Calculations on Re₃Si₄ in I4/mmm (at 8 GPa) with DFT-r2SCAN yield a volume change of -2.713 %.
Calculations on hcp rhodium (at 4 GPa) with DFT-r2SCAN yield a volume change of -1.373 %.
Calculations on CaSnF₆ in P312 (at 4 GPa) with DFT-r2SCAN yield a volume change of -9.717 %.
Calculations on Al₂BPAs₂ in P3m1 (at 6 GPa) with DFT-r2SCAN yield a volume change of -5.903 %.
Calculations on Mg₂SnSiN₄ in I-42m (at 5 GPa) with DFT-r2SCAN yield a volume change of -2.801 %.
Calculations on Zn2SnPbSb4 in I-4 (at 6 GPa) with DFT-r2SCAN yield a volume change of -9.919 %.
With DFT-PBEsol, we obtain for Ga₃BP₄ in R3m (at 20 GPa) a volume change of -14.18 %.
With DFT-r2SCAN, we obtain for LiZn₂ScSe₄ in I-42m (at 1 GPa) a volume change of -1.960 %.
Calculations on BaSrS₂O₈ in R-3 (at 10 GPa) with DFT-HSE06 yield a volume change of -14.33 %.
With DFT-r2SCAN, we obtain for Mg₄Bi₂AsPO₁₂ in Amm2 (at 3 GPa) a volume change of -3.054 %.
With DFT-r2SCAN, we obtain for LaCoAl₅ in P4/mmm (at 1.5 GPa) a volume change of -1.628 %.
Calculations on C₂HgN₂ in I-42d (at 0.5 GPa) with r2SCAN+D3(BJ) yield a volume change of -4.055 %.
Calculations on zirconium diselenide in R-3m (at 3 GPa) with r2SCAN+D3(BJ) yield a volume change of -7.244 %.
Calculations on CdHgZn₂Se₄ in P3m1 (at 4 GPa) with DFT-HSE06 yield a volume change of -6.214 %.
With DFT-r2SCAN, we obtain for Hf₅Ga₂C₃ in R-3m (at 8 GPa) a volume change of -4.427 %.
Calculations on BiSb₃S₆ in Cm (at 1 GPa) with rVV10 yield a volume change of -3.238 %.
Calculations on InBN₂ in P-4m2 (at 3 GPa) with DFT-r2SCAN yield a volume change of -1.321 %.
Calculations on V₅Mo₂ in I4/mmm (at 2.5 GPa) with DFT-r2SCAN yield a volume change of -1.130 %.
With DFT-r2SCAN, we obtain for HfZr₂SiO₈ in I-42m (at 15 GPa) a volume change of -5.555 %.
Calculations on Ag₂CuTaTe₄ in P-42m (at 6 GPa) with DFT-r2SCAN yield a volume change of -15.51 %.
With DFT-r2SCAN, we obtain for Nb2Ni3RhAl6 in I4mm (at 10 GPa) a volume change of -5.099 %.
With DFT-r2SCAN, we obtain for CdHg₃ZnS₅ in R3m (at 2 GPa) a volume change of -3.011 %.
With DFT-r2SCAN, we obtain for In4BiSb3 in I4mm (at 2 GPa) a volume change of -6.327 %.
With DFT-r2SCAN, we obtain for InAl₃N₄ in P3m1 (at 8 GPa) a volume change of -3.863 %.